{"formula": "monoclinic Hf₅SnN₆", "sg": "C2/m", "case": "-2.4% biaxial strain in the (010) plane", "xc": "DFT (PBEsol)", "density of states within about 0.4 eV of the Fermi level [states/eV per atom]": 0.306, "energy relative to the unstrained cell [meV/atom]": 18.23, "mean in-plane stress, positive in tension [GPa]": -10.03}
{"formula": "WS₂", "case": "atomically thin sheet", "xc": "DFT (PBEsol)", "electron affinity [eV]": 3.80}
{"formula": "trigonal Ga₂InN₃", "sg": "P3̄m1", "xc": "DFT (PBE)", "volume [Å³/atom]": 10.8}
{"formula": "hexagonal Mo₃InTe₃", "sg": "P6₃/m", "case": "+2% uniaxial strain along [11-20], other dimensions held", "xc": "PET-OMAD-S (machine-learned potential)", "remark": "without LO-TO splitting", "highest zone-center phonon [cm-1]": 267}
{"formula": "TiMo3S8", "sg": "P-6m2", "case": "-2% biaxial strain in the (0001) plane", "xc": "PBE+D3(BJ)", "energy relative to the unstrained cell [meV/atom]": 12.45, "mean in-plane stress, positive in tension [GPa]": -5.657}
{"formula": "orthorhombic ordered AlP₀.₂₅As₀.₇₅", "sg": "Pmm2", "xc": "DFT (PBE)", "bulk modulus [GPa]": 71}
{"formula": "orthorhombic ordered InP₀.₂₅As₀.₅Sb₀.₂₅", "sg": "Amm2", "case": "+0.8% uniaxial strain along [010]", "xc": "MACE-MPA-0 (machine-learned potential)", "energy relative to the unstrained cell [meV/atom]": 0.307, "uniaxial stress, positive in tension [GPa]": 0.402}
{"formula": "tetragonal PbFI", "sg": "P4/nmm", "xc": "r2SCAN meta-GGA", "melting point [K]": 637.1, "observed": "melting point = 432 °C (incongruent)"}
{"formula": "cubic ordered Mg₀.₇₅Zn₀.₂₅S", "sg": "Pm3̄m", "xc": "DFT (PBE)", "calculated band gap [eV]": 0.24}
{"formula": "orthorhombic Ni₃Cu₃Sb₂", "sg": "Pmm2", "xc": "r2SCAN meta-GGA", "density of states within about 0.2 eV of the Fermi level [states/eV per atom]": 0.498}
{"formula": "tetragonal ordered Na₀.₅Li₀.₅Cl", "sg": "P4/mmm", "case": "-4.5% biaxial strain in the (001) plane, other dimensions held", "xc": "DFT (PBE)", "lowest optical phonon at the zone centre (negative if imaginary) [cm⁻¹]": -83.16, "mean electronic relative permittivity": 2.761, "long-wavelength refractive index (mean over directions)": 1.661, "birefringence (extraordinary less ordinary index)": 0.006}
{"formula": "tetragonal YSc₂InN₄", "sg": "I4/mmm", "case": "-2.4% uniaxial strain along [110], other dimensions held", "xc": "DFT (PBEsol)", "remark": "doubtful", "hole mass (harmonic mean over directions) [m_e]": 0.454}